Relaxed structures from a DFT study of these cases:
- bulk polar (Pca21) Hf0.5Zr0.5O2; ordered alloy, stress-free
- bulk rock-salt TaC; stress-free
- a shorted capacitor of polar (Pca21) Hf0.5Zr0.5O2 (001) between TaC(001) electrodes; 8 cation planes thick, ordered alloy, rock-salt TaC strained to fit the film, abrupt single-domain model

They can include metastable forms, forms that only their symmetry keeps from distorting, and reference structures, such as a clean host or a free molecule. Many lattices were held, and may come from another functional. Learned potentials proposed many of the starting structures, and made any amorphous part.

A periodic stack of film and electrode (25 C, 16 Hf, 64 O, 25 Ta and 16 Zr atoms), relaxed in r2SCAN+rVV10 with its third lattice vector free:
146
Lattice="5.2469 5.0351 0 -5.2438 5.0351 0 -1.2961 2.4835 32.1579" pbc="T T T"
O 2.436 5.993 0.589
O 0.875 1.24 0.936
O -0.952 3.263 0.909
O -3.542 3.774 1.019
O -1.217 6.348 1.067
O -0.869 9.13 1.18
O 1.611 3.605 1.253
Zr 2.681 4.977 2.345
Zr -2.473 5.16 2.325
Hf 0.149 2.61 2.489
Hf -0.021 7.693 2.452
O 1.69 6.632 3.126
O -0.914 1.066 3.274
O -3.452 6.566 3.339
O -0.881 6.146 3.463
O -1.502 3.719 3.558
O -1.488 8.654 3.643
O 1.084 9.038 3.623
O 1.136 4.002 3.718
Zr 2.413 7.637 4.839
Hf -0.204 10.042 4.92
Hf -0.211 4.979 4.985
Zr -2.778 7.634 4.996
O 3.285 5.993 5.714
O 0.683 1.574 5.768
O -1.913 6.013 5.848
O 0.717 6.596 5.774
O -1.229 3.593 6.19
O -3.845 3.946 6.187
O 1.393 3.938 6.247
O -1.198 8.677 6.205
Hf 0.117 2.619 7.489
Zr -2.52 4.953 7.497
Zr 2.733 4.998 7.477
Hf 0.125 7.647 7.468
O -0.759 6.01 8.305
O 4.473 6.005 8.285
O -3.407 6.629 8.271
O 1.847 6.644 8.29
O -1.457 3.613 8.767
O 1.14 3.975 8.763
O -1.466 8.659 8.752
O 1.138 8.999 8.768
Hf -0.202 4.969 10.02
Zr -2.824 7.636 10.011
Zr 2.414 7.651 10.034
Hf -0.212 9.993 10.015
O -1.938 5.972 10.804
O 3.323 5.992 10.829
O -4.584 6.61 10.808
O 0.691 6.603 10.855
O -1.247 3.618 11.306
O 1.369 3.955 11.276
O -1.229 8.645 11.307
O 1.366 9.002 11.323
Hf 0.079 2.602 12.542
Zr 2.703 4.977 12.542
Zr -2.494 4.972 12.572
Hf 0.126 7.654 12.578
O -3.437 6.632 13.293
O -0.786 6.038 13.388
O 1.862 6.642 13.36
O 4.44 6.055 13.503
O 1.087 3.963 13.762
O -1.463 8.696 13.817
O -1.463 3.641 13.856
O 1.157 8.999 13.891
Zr -2.813 7.635 14.987
Zr 2.472 7.638 15.116
Hf -0.195 9.953 15.146
Hf -0.208 4.955 15.159
O -1.986 5.95 15.817
O 0.708 6.657 15.877
O 1.495 4.091 16.134
O -4.474 6.489 16.08
O 3.462 6.036 16.164
O -1.189 8.534 16.32
O -1.187 3.558 16.418
O 1.464 9.01 16.448
Zr -3.059 5.702 17.624
Hf -0.725 2.079 17.657
Hf 0.445 7.703 17.673
Zr -2.537 9.393 17.682
O -0.223 10.061 18.135
O 1.894 6.19 18.176
O -1.384 6.878 18.184
O -4.082 7.717 18.196
C -1.191 1.997 20.045
C 0.772 7.968 20.094
C -2.317 9.024 20.089
C -0.21 4.945 20.168
C -3.317 5.935 20.164
Ta -0.267 10.052 20.24
Ta -2.212 3.944 20.272
Ta 1.705 5.934 20.261
Ta -1.263 6.955 20.266
Ta -4.275 7.999 20.27
Ta 0.887 7.985 22.348
C -2.299 3.951 22.372
Ta -0.233 4.936 22.431
Ta -3.461 5.909 22.383
C 1.887 5.976 22.398
C -1.263 6.969 22.407
Ta 3.988 6.961 22.363
C -4.399 7.967 22.41
Ta -2.216 9.052 22.368
C -0.199 9.983 22.404
Ta -2.328 3.939 24.565
C -0.212 4.953 24.607
C -3.362 5.951 24.602
Ta 1.898 5.96 24.58
Ta -1.248 6.985 24.603
C 3.977 6.962 24.581
Ta -4.413 7.963 24.627
C 0.843 7.98 24.577
C -2.308 8.979 24.591
Ta -0.23 9.982 24.583
C -2.303 3.949 26.8
Ta -0.195 4.951 26.788
Ta -3.269 5.992 26.813
C 1.891 5.957 26.81
C -1.26 6.973 26.787
Ta 0.762 7.938 26.788
C -4.41 7.964 26.801
Ta -2.417 8.956 26.807
C -0.216 9.985 26.807
Ta -1.19 12.026 26.804
Ta -1.166 6.935 28.942
Ta -4.504 7.945 28.949
Ta -2.398 3.928 28.981
C -0.21 4.974 29.02
Ta 1.955 6.036 28.99
C -2.278 8.976 28.963
Ta -0.169 9.979 28.952
C -3.399 5.909 29.076
C 0.865 7.986 29.053
C -1.271 12.01 29.073
O -1.943 3.97 31.038
O 1.813 5.628 31.013
O -1.278 7.055 31.005
O -4.316 8.052 31.033
O -0.573 10.15 31.1
Hf -2.318 8.855 31.252
Zr -0.214 5.322 31.661
Zr -3.703 5.026 31.874
Hf -1.006 12.246 31.881
